Simulation summary

Q: What does r²SCAN molecular dynamics give for the recoil ejection of O from the surface of clean Al(111) + 7.3 O/nm² (outward normal impulse on an outermost oxygen atom bound to the surface via 3 aluminum neighbors, recoil energy 10.56 eV, one trajectory in a 0.83 nm² simulation cell at 0 K)?
A: The gain in potential energy (at 57.34 fs) is 8.44 eV, the gain in potential energy (at 72.28 fs) is 8.64 eV and the gain in potential energy (at 88.89 fs) is 8.87 eV.

Q: What does r²SCAN molecular dynamics give for the recoil ejection of HfBr2 from the surface of (-111) surface of monoclinic HfO2, originally clean, then Br-substituted (O replaced by 2 Br, 3.1 per nm²) (collective outward surface-normal recoil of 30.62 eV on HfBr2 with its co-shared ligands, 4 Hf-O and 3 Br-Hf substrate bonds, Hf 2.50 Å below the highest atom, 1.31 nm² cell, 0 K, one trajectory)?
A: The gain in potential energy (at 114 fs) is 16.70 eV, the gain in potential energy (at 137.74 fs) is 15.90 eV, the gain in potential energy (at 168.04 fs) is 17.44 eV, the gain in potential energy (at 197.65 fs) is 15.99 eV, the gain in potential energy (at 233.07 fs) is 16.60 eV and the gain in potential energy (at 271.27 fs) is 17.52 eV.

Q: What does r²SCAN molecular dynamics give for the recoil ejection of OH from the surface of Si0.5Ge0.5(100)-(2×1), with one H on each dimer atom, then modified (added O: 19.6 per nm²) (kick along the outward normal to the group OH as a whole, which has 1 O-Si bond to the surface and whose O lies 1.43 Å below the highest atom, 1.22 nm² cell at 0 K, one trajectory after a recoil of 7.25 eV)?
A: The gain in potential energy (at 6.19 fs) is 1.69 eV, the gain in potential energy (at 13.62 fs) is 3.46 eV, the gain in potential energy (at 22.49 fs) is 4.84 eV, the gain in potential energy (at 35.99 fs) is 5.59 eV, the gain in potential energy (at 51.88 fs) is 5.79 eV and the gain in potential energy (at 72.88 fs) is 6.23 eV.

Task: estimate the r²SCAN molecular dynamics result for the recoil ejection of Ti from the surface of surface obtained by adding 8.4 O atoms per nm² to the bare (100) face of TiN (single MD trajectory, 19.31 eV outward normal recoil of Ti (1 Ti-N, 4 Ti-O surface bonds, depth 0.25 Å below the top atom), cell area 0.71 nm², 0 K).
Answer: gain in potential energy (at 62.88 fs) 14.17 eV, gain in potential energy (at 79.63 fs) 14.99 eV, gain in potential energy (at 96.47 fs) 15.32 eV and gain in potential energy (at 116.12 fs) 15.33 eV

Q: What does r²SCAN molecular dynamics give for the recoil ejection of Si2Br5 from the surface of bare buckled-dimer Si(100)-p(2×2) + Br (13.5 nm⁻²) (individual trajectory after a 1.925 eV surface-normal kick toward the vacuum on Si2Br5 as a whole, linked to the slab by 1 Si–Si bond, its Si located 3.48 Å below the uppermost atom, 1.18 nm² cell at 0 K) (remark: may be off, as the trajectory didn't conserve energy well)?
A: The gain in potential energy (at 59.45 fs) is 0.43 eV, the gain in potential energy (at 138.94 fs) is 1.20 eV, the gain in potential energy (at 365.5 fs) is 1.67 eV, the gain in potential energy (at 683.47 fs) is 1.64 eV, the gain in potential energy (at 961.7 fs) is 1.57 eV and the gain in potential energy (at 1231.97 fs) is 1.51 eV.

Task: estimate the r²SCAN molecular dynamics result for the recoil ejection of N from the surface of Si3N4(0001) (β phase, NH2 coverage: 6.0 nm⁻², NH coverage: 6.0 nm⁻²) (N atom 2.10 Å below the topmost atom, with 3 N-Si bonds to the surface, 13.11 eV recoil along the outward surface normal, 1.50 nm² cell, 0 K, single trajectory).
Answer: gain in potential energy (at 4.08 fs) 1.42 eV, gain in potential energy (at 8.67 fs) 5.25 eV, gain in potential energy (at 13.68 fs) 8.57 eV, gain in potential energy (at 23.83 fs) 10.60 eV, gain in potential energy (at 38.83 fs) 11.98 eV and gain in potential energy (at 67.33 fs) 11.57 eV

Task: estimate the r²SCAN molecular dynamics result for one impact of a neutral 25 eV Ar atom on p(2×2)-reconstructed clean Ge(100) with buckled dimers (normal incidence, impact parameter 1.00 Å to Ge (1.6 Å below the top) and 1.57 Å to another Ge (3.0 Å below the top), slab at 0 K, depths below the host's highest atom, negative above it) (remark: one trajectory, not a mean).
Answer: gain in potential energy (at 41.8 fs) 6.56 eV, gain in potential energy (at 82.2 fs) 15.41 eV, gain in potential energy (at 165.6 fs) 16.10 eV, gain in potential energy (at 228.6 fs) 15.93 eV, gain in potential energy (at 300.6 fs) 13.51 eV and gain in potential energy (at 342.6 fs) 12.17 eV

Q: What does r²SCAN molecular dynamics give for one impact of a neutral 35 eV Ar atom on clean (110) surface of molybdenum (incident perpendicular to a 0 K slab, targeted 0.1 Å from the uppermost Mo atom, undeflected path passing 0.10 Å from a top Mo atom and 1.47 Å from one 2.1 Å below the top, depths positive below and negative above the uppermost host atom) (remark: one trajectory, not a mean)?
A: The gain in potential energy (at 34.5 fs) is 4.89 eV, the gain in potential energy (at 44.6 fs) is 11.08 eV, the gain in potential energy (at 54.7 fs) is 10.62 eV, the gain in potential energy (at 64.8 fs) is 11.45 eV, the gain in potential energy (at 107.4 fs) is 19.36 eV and the gain in potential energy (at 695.7 fs) is 6.20 eV.